Simulation summary

formula, symmetry, case, functional, remark, volume [Å³ per atom]
AgMnO₂, C2/m, +2% isotropic strain within the (100) plane, PET-OMat-S (machine-learned potential), not the ground state, 13.4
Ga3P2As, P3m1, -0.75% biaxial strain in the (0001) plane, WC, -, 21.1
MoCl₆, P-31m, P = 1 GPa, LDA, -, 21.0
Ga₂B₄As₃Sb₃, P3m1, -, PBEsol, -, 18.6
KNCO, R3m, -, WC, -, 19.9
Cd₄STe₃, R3m, -, PBEsol, -, 31.6
LaRhH₆, R-3m, -, HSE06, -, 9.2
RbK₄AuSb₂, R-3m, -, MACE-MPA-0+D3(BJ) (machine-learned potential), -, 35.6
In₅P₂AsSb₂, I-4m2, -, PBEsol, -, 29.4
MgYCu2Ga2, P-3m1, -, rev-vdW-DF2, -, 17.4
La₂InCd, P4/mmm, -, HISS, -, 31.1
MgGa2Se4, P-42m, -, SOGGA, -, 24.5